Compound; System; Theory; Remark; Result
otherwise clean Si(001)-2×1; "reaction AlCl2* → AlCl* + Cl* (decomposition of an adsorbed fragment; the group's Cl moves to a surface Si atom that is two bonds from its site, and its Al atom bonds to a surface Si atom that is three or more bonds from its site) at the two atoms of one dimer (Si-AlCl2 and Si-Cl), 2.36 nm² cell"; transition-state theory on HSE06-D3(BJ)//r²SCAN+rVV10; "r2SCAN+rVV10 missed its lab check on barriers; the saddle may be that of another motion; the surface rearranged as it relaxed"; "log10 of the rate constant of crossing the barrier in s⁻¹ (from an intermediate, 400 °C) 10.6; log10 of the rate constant of crossing the barrier in s⁻¹ (from an intermediate, 600 °C) 11.1; log10 of the rate constant of crossing the barrier in s⁻¹ (from an intermediate, 800 °C) 11.4; log10 of the rate constant of crossing the barrier in s⁻¹ (from an intermediate, 1000 °C) 11.7"
low-density amorphous structure of InGaZnO₄ at 5.53 grams per cubic centimetre; "O atom (neighbours Ga at 1.87 Å (which has 4 O), Ga at 2.04 Å (4 O), In at 2.16 Å (4 O); 1.81 Å from the defect) at an O vacancy (charge +2; the missing O was bonded to 3 In and 1 Ga; nearest metals Ga at 2.1 Å, In at 2.3 Å, In at 2.6 Å, In at 2.6 Å and Ga at 3.3 Å)"; LAK with a full core hole on r²SCAN geometries; "such values missed their lab check; a learned potential made the glass; includes a lasting rearrangement of the glass"; "shift of the onset of the O K-edge absorption (relative to the same atom without the defect) -0.12 eV; shift of the centroid of the O K-edge absorption (relative to the same atom without the defect) -0.39 eV"